First-principles data

Formula & System & Method & Remark & Quadrupole coupling C_Q of ⁷¹Ga [MHz] & Field-gradient asymmetry η \\
\hline
amorphous oxide of Ga and Zn in the atomic ratio 5:1 & Ga atom (with a share of the trapped electrons; neighbours O at 1.84, 1.89 and 2.04 Å; H at 2.20 Å; nearest metal Ga at 2.39 Å; 1.92 Å from the defect) at an O vacancy holding one H (charge -1; as H on metal; the missing O was bonded to 3 Ga; nearest metals Ga at 1.9 Å, Ga at 2.0 Å, Ga at 2.5 Å, Ga at 2.9 Å and Zn at 3.0 Å) & r2SCAN & such values missed their lab check; a learned potential made the glass; metals trap two of the electrons; includes a lasting rearrangement of the glass & 39.1 & 0.61 \\